formula, space group, case, method, result
AlFe6Ga2, #12, -, r2SCAN, largest atomic moment 2.70 μB; magnetisation 1.57 T; size of the spin polarisation at Fermi level 12 %; lead of parallel spins over the best other order 66 meV per magnetic atom
delta′-dititanium nitride, #141, (001)-oriented surface, r2SCAN, surface energy 2.06 J/m2